Calculated properties

otherwise clean Si(001)-2×1, with one C atom in the nearest like top site that isn't bonded to the site, reaction SiH3* → SiH2* + H* (decomposition of an adsorbed fragment; the group's H moves to a surface Si atom that is three or more bonds from its site) at the two atoms of one dimer (Si-SiH3 and Si-H), 2.36 nm² cell by r²SCAN+rVV10 (remark: a bare dimer is flat rather than buckled in some state; a structure isn't fully relaxed; its electronic state is in doubt) → ΔZPE‡ -0.11 eV
SiH₂I₂ adsorbed on the Si-terminated TaSi₂(101̄2) surface pre-covered by 7.9 Br nm⁻², 1.53 nm² cell by rev-vdW-DF2 (remark: the surface itself rearranges; an adsorbed state may be short-lived; it may split as it lands; the layer has a lower arrangement that the search missed; may include a further rebuilding of the surface) → q_ads (Bader) 0.04 e, adsorption-induced work function change -0.13 eV, highest-frequency harmonic mode of the adsorbate 2193 cm^-1
chlorinated monoclinic HfO2(-111), with 2.3 terminal Cl and 6.9 bridging Cl per nm², recoil ejection of O from the surface, kick 50° from the outward normal at a random open azimuth to the O atom, which has 3 O-Hf bonds to the surface and lies 2.20 Å below the highest atom, 1.31 nm² cell at 0 K, one trajectory after a recoil of 14.02 eV by r²SCAN molecular dynamics (remark: may be off, as the trajectory didn't conserve energy well) → backward pull on the O atom 91.66 fs into the trajectory 1.53 eV/Å, backward pull on the O atom 111.91 fs into the trajectory -0.26 eV/Å, backward pull on the O atom 131.94 fs into the trajectory 0.01 eV/Å, backward pull on the O atom 152.13 fs into the trajectory 0.05 eV/Å
Cu(100), with half a layer of Cl in fourfold hollows (c(2×2)), recoil ejection of CuCl from the surface, kick along the outward normal to the group CuCl as a whole with ligands that it shared with its neighbours, which has 8 Cu-Cu, 1 Cu-Cl and 3 Cl-Cu bonds to the surface and whose Cu lies 1.66 Å below the highest atom, 1.01 nm² cell at 0 K, one trajectory after a recoil of 6.222 eV by r²SCAN molecular dynamics → ΔE_pot at 15.7 fs 0.71 eV, ΔE_pot at 32.33 fs 1.44 eV, ΔE_pot at 49.31 fs 1.65 eV, ΔE_pot at 70.59 fs 2.57 eV, ΔE_pot at 88.41 fs 2.72 eV, ΔE_pot at 111.53 fs 3.21 eV
hexagonal NbSi₂ (P6₂22, no. 180), Rh diffusion by exchange with a vacancy, on Si's site, paired with a vacancy of Si, rich limits set by the pure elements or spontaneous vacancies, ignoring other compounds by DFT-r2SCAN (remark: this method missed its lab check; diffusion in real samples may be far faster) → Q with thermal equilibrium vacancies (Nb-rich limit) 2.11 eV, Q with thermal equilibrium vacancies (Si-rich limit) 2.92 eV
reaction Ti(N(CH3)2)2Cl2(g) + 1/2 [AlCl3]2(g) + 5/2 H2(g) → TiAl(s) + HN(CH3)2(g) + CH3NCH2(g) + 5 HCl(g) by optB88-vdW//rev-vdW-DF2 (remark: this method missed its lab check, putting depositions too far uphill) → electronic energy change of the reaction, ΔE 8.28 eV, ΔG_rxn (200 °C, each gas at 1 bar) 6.12 eV, ΔG_rxn (300 °C, each gas at 1 bar) 5.69 eV, ΔG_rxn (400 °C, each gas at 1 bar) 5.27 eV
HfCl₃I + HI → HfCl₂I₂ + HCl (gas-phase protonolysis) by PW6B95-D3(BJ)//ωB97X-D3(BJ) (remark: the same calculation in ωB97M-V missed its lab check on transition metals' reaction enthalpies) → ΔH of reaction at 298 K 13.9 kJ/mol
HF/H₃O⁺ cleavage of the Si-O bond in Si(CH₂CH₂CF₃)(OH)₂-OSiH₃, a cluster model of a low-k film or silane monolayer, in aqueous solution, 3 further explicit waters, etchant at 1 mol/L, its parts already together, associative path by PBE0-D3(BJ)/SMD//B3LYP-D4 (remark: this method missed its lab check; the change with temperature is unreliable) → common logarithm of the transition-state theory (TST) rate per bond per second with 1 molar pre-associated etchant at 80 °C -0.1
amorphous ternary oxide containing gallium and zinc in a mole ratio of 5 to 1, O atom (bonded to 3 Ga; 3.01 Å from the defect) at interstitial H (charge +1; as a hydroxyl; nearest metals Ga at 2.4 Å, Ga at 2.5 Å, Ga at 2.7 Å, Ga at 3.1 Å and Ga at 3.4 Å) by DFT-r2SCAN (remark: such values missed their lab check; a learned potential made the glass; includes a lasting rearrangement of the glass) → ¹⁷O quadrupolar coupling constant C_Q 6.36 MHz, electric field gradient asymmetry parameter 0.16
monoclinic ZrO₂ (P2₁/c, no. 14), Al-for-Zr substitution neighboring a Si-for-Zr substitution (Al_Zr–Si_Zr), charge -1 by DFT-r2SCAN (remark: such values missed their lab check) → initial-state O 1s core-level shift ΔEB with respect to the perfect crystal for the atom at 0.9 Å from the defect centre 0.09 eV, initial-state O 1s core-level shift ΔEB with respect to the perfect crystal for the atom at 1.9 Å from the defect centre -0.46 eV, initial-state O 1s core-level shift ΔEB with respect to the perfect crystal for the atom at 2.2 Å from the defect centre -0.46 eV, initial-state O 1s core-level shift ΔEB with respect to the perfect crystal for the atom at 2.5 Å from the defect centre 0.26 eV, initial-state O 1s core-level shift ΔEB with respect to the perfect crystal for the atom at 2.6 Å from the defect centre -0.50 eV, initial-state O 1s core-level shift ΔEB with respect to the perfect crystal for the atom at 2.7 Å from the defect centre -0.47 eV
adsorbate-free Y₂O₃(111) (bixbyite), reaction Y(dmae)3* + 3 H* (on O) → Y vacancy holding 3 H + Y(dmae)3(g) (dmae = 2-dimethylaminoethoxide) at a top Y atom (originally bonded to 5 O), 1.94 nm² cell by ωB97M-V//r²SCAN+rVV10 (remark: not checked against measurements; a state may be metastable) → etch product desorption energy 7.25 eV
α-In₂Se₃-type Ga₂Se₂Te QL, atomic order Se-Ga-Se-Ga-Te (bottom first), relaxed from a polar start, fourfold metal below and sixfold above by HSE06 on r²SCAN+rVV10 geometries (remark: not checked against measurements; another form is lower than the polar one) → perpendicular 2D polarization P⊥ (positive from bottom to top) -7.39 pC/m, step in the planar-averaged electrostatic potential, upper vacuum minus lower -0.835 V
a shorted capacitor of polar (Pca21) Hf0.5Zr0.5O2 (111) between Pt(111) electrodes, 6 cation planes thick, ordered alloy, fcc Pt strained to fit the film, abrupt single-domain model, polarization counted from cubic fluorite, with 1/2 O removed for each outermost cation at its top interface, polarized toward the top interface by r²SCAN+rVV10 (remark: not checked against measurements; an electrode reconstructed) → polarisation along the film normal at mid-thickness as a proportion of its bulk value 93 %
α-Ga₂O₃:Si (R-3c) with Si_Ga on 3.12% of Ga sites, 1.3×10²¹ cm⁻³, periodic array of neutral dopants, at the undoped r2SCAN lattice, no spin-orbit coupling by DFT-r2SCAN (remark: not checked against measurements) → electron Fermi energy referenced to the conduction band edge 1.273 eV
gaseous Cr(OH)2, name: dihydroxochromium by G0W0@ωB97X-D3(BJ)//ωB97X-D3(BJ) (remark: not checked against measurements) → binding energy of occupied level 7, counted from the highest, with levels of like energy grouped 11.5 eV, binding energy of occupied level 8, counted from the highest, with levels of like energy grouped 11.9 eV, binding energy of occupied level 9, counted from the highest, with levels of like energy grouped 12.8 eV, binding energy of occupied level 10, counted from the highest, with levels of like energy grouped 15.7 eV, binding energy of occupied level 11, counted from the highest, with levels of like energy grouped 16.5 eV, binding energy of occupied level 12, counted from the highest, with levels of like energy grouped 16.8 eV
alpha-Al₂O₃, Cd-for-Al substitution (Cd_Al), charge 0, spin 1/2, about C1 symmetry by PBEsol on HSE06 geometries → summed spin population Σρ(Al) 0.00 electrons, summed spin population Σρ(Cd) 0.13 electrons, summed spin population Σρ(O) 0.87 electrons
GaN, As-for-N substitution neighboring a Mn-for-Ga substitution (As_N–Mn_Ga), charge +2, spin 1, about C3v symmetry, nucleus: Ga with 3 N at 1.92 Å and 1 As at 2.32 Å, 3.8 Å from the atom with the most spin, mean of 3 alike by PBEsol on HSE06 geometries (remark: the isotropic part lacks core polarization) → ⁶⁹Ga isotropic hyperfine coupling 8.53 MHz, ⁶⁹Ga anisotropic hyperfine parameter b (A∥ = a + 2b) 2.77 MHz
bixbyite In2O3 (Ia-3), Mg on In's site next to Mo on In's site, charge +1, spin 1/2, on the In site with 6 O at a mean 2.18 Å and the In site with 6 O at a mean 2.19 Å, about C1 symmetry, nucleus: Mg with 5 O at 2.04 to 2.18 Å, part of the defect, 3.45 Å from the atom with the most spin by DFT-HSE06 (remark: the isotropic part lacks core polarization) → isotropic hyperfine constant a(²⁵Mg) -0.47 MHz, ²⁵Mg axial hyperfine parameter b (A∥ = a + 2b) -0.12 MHz
monoclinic Al₃YN₄ (Cm, no. 8), Ag-for-Al substitution (Ag_Al), an ordered alloy, on the 2a site with 4 N neighbours at a mean 1.96 Å by DD-RSH-CAM (remark: less sure for a partly filled d or f shell) → (3+/0) defect level above the top of the valence band 1.29 eV, (3+/0) defect level below the bottom of the conduction band 2.97 eV, (0/-) defect level above the top of the valence band 1.35 eV, (0/-) defect level below the bottom of the conduction band 2.91 eV, (-/2-) defect level above the top of the valence band 1.77 eV, (-/2-) defect level below the bottom of the conduction band 2.49 eV
TaN(100) (cubic, clean, distorted), C atom (bonded to 3 H and Ga) of intact adsorbed GaMe3, coverage 0.65 per nm² by RPBE ΔSCF on r²SCAN+rVV10 geometries (remark: not checked against measurements; the thin slab distorts; the surface is metastable, as it has a lower form; the slab is probably too thin, so it may be 0.4 eV off) → chemical shift ΔEb of the C 1s core level, vacuum-referenced by adding the adsorbate-free surface's work function, relative to C bound to 3 H and Ga in an isolated Ga(CH3)3 molecule -1.86 eV
Si(100)-(2×1) with the dangling bond of every dimer atom saturated by one Cl, surface Si atom (bonded to 3 Si, and to N of the adsorbate; 1.9 Å below the adsorbate-free surface's top heavy atom) beside reacted tBuNH2 (bonded to the surface, from which Cl came loose), coverage 0.85 per nm² by r²SCAN ΔSCF on r²SCAN+rVV10 geometries (remark: other products may be lower) → EB(Si 2p3/2) (adsorbate-free surface E_vac = 0, calibrated to one experimental line) 106.01 eV, Si 2p3/2 binding energy shift relative to the substrate peak 1.09 eV, Si 2p3/2 XPS shift due to initial-state effects, measured from the substrate's own peak 0.94 eV, final-state component of the Si 2p3/2 CLS (referenced to the substrate line) 0.15 eV
amorphous In-Ga-Zn-O (In:Ga:Zn = 2:3:1), In atom (bonded to 6 O; 3.77 Å from the defect) at interstitial H (charge +1; as a hydroxyl; nearest metals Ga at 2.4 Å, Ga at 2.7 Å, Ga at 2.7 Å, Ga at 3.4 Å and In at 3.5 Å) by DFT-r2SCAN (remark: such values missed their lab check, which had only other elements; a learned potential made the glass) → ¹¹⁵In C_Q -301 MHz, electric field gradient asymmetry parameter 0.45
amorphous ternary oxide containing gallium and zinc in a mole ratio of 1 to 1, Zn atom (neighbours O at 1.92, 2.02 and 2.19 Å; nearest metal Zn at 2.78 Å; 2.73 Å from the defect) with the most spin in its sphere at an O vacancy holding one H (charge 0; as H on metal; the missing O was bonded to 1 Ga and 3 Zn; nearest metals Zn at 1.7 Å, Zn at 2.0 Å, Ga at 2.2 Å, Zn at 2.7 Å and Zn at 3.0 Å) by DFT-r2SCAN (remark: a learned potential made the glass; it may ionize in a larger cell; this form is never the stable one in HSE06) → s contribution to the local spin moment in the PAW sphere 0.082 electrons, spin-up minus spin-down p occupancy of the atom's PAW sphere 0.050 electrons, d-projected spin population within the atomic PAW sphere 0.005 electrons
reactant complex of the gas-phase reaction Hf(CH3CH(CH3)O)4 + SiH3NHSiH3 → Hf(CH3CH(CH3)O)3(N(SiH3)2) + CH3CH(CH3)OH, singlet; second reactant: a molecular model of an imide bridge; surface modeled: silicon nitride by r²SCAN-D4//ωB97X-D3(BJ) (remark: not checked against measurements) → ΔH_298 with respect to the isolated reactants -52.2 kJ/mol